Simulation summary

Within GGA-PBEsol, a (100)-oriented AlSc₅N₆ surface (C2/m) (13.4 Å thick) (remark: doubtful: the gap is so narrow that the bands may be crossed or inverted) is found to have a calculated energy gap of 0.1 eV.
Within MS2, a (112̄0)-oriented AlB₂P₃ surface (P3m1) (8.5 Å thick) is found to have an ionization potential (IP) of 5.4 eV.
A 2D sheet of Bi₅SbTe₉ (Cm) (2 layers thick) was studied in r²SCAN+D3(BJ), where its average nearest-neighbor distance ⟨dNN⟩ equals 3.070 angstrom, its distance between the outermost atomic planes equals 18.02 angstrom and its mean layer spacing equals 10.49 angstrom.
Within GGA-PBEsol, Al₂CO (R3m) is found to have a length of lattice vector a of 3.232 angstrom, a cell parameter along the c axis of 15.12 angstrom, a mass per unit volume of 2.987 g/cm3, an average nearest-neighbor distance ⟨dNN⟩ of 1.916 angstrom and a shortest interatomic distance of 1.878 angstrom. As measured, Al2CO (wurtzite type, P63mc) has a density of 3.09 g/cm³ (X-ray density, x-ray diffraction).
A 2D sheet of GeSb₂SeTe₃ (R3m) (1L) was studied in GGA-PBE (remark: doubtful), where its CBM depth below vacuum equals 4.6 eV.
A sheet of CdCl2 (R-3m) (1 layer) was studied in SevenNet-0+D3(BJ) (machine-learned potential), where its formation enthalpy equals -1.2 eV atom⁻¹.
Within WC, a (112̄0)-oriented AlGa₂P₃ surface (P3m1) (7.8 Å thick) is found to have a CBM depth below vacuum of 4.1 eV.
Within SevenNet-l3i5 (machine-learned potential), NbLaBa₂O₆ (C2/m) is found to have a formation enthalpy of -3.0 eV atom⁻¹.
A neutral Ga vacancy (site 1 of 3) in Ga3AlO6 (Cm) (30-atom cell) was studied in GGA-PBE, where its net μ_spin per cell equals 2.999 Bohr magnetons and its maximum local spin moment equals 0.418 Bohr magnetons.
a (100)-oriented Ag₂PrSi₂ surface (I4/mmm) (4.2 Å thick) was studied in GGA-PBE, where its magnetic moment equals 0.5 μB/atom.
Within GGA-PBEsol, Pb(In) (site 2 of 2) in ordered K₀.₂₅Na₀.₇₅In₀.₅Al₀.₅ (P4̄m2) (1-in-8 replacement) is found to have a substitutional energy of 0.0 eV.
Within GGA-PBE, ordered Sc₀.₂₅In₀.₅Ga₀.₂₅N (Cmmm) is found to have a cell volume per atom of 12 Å³ per atom.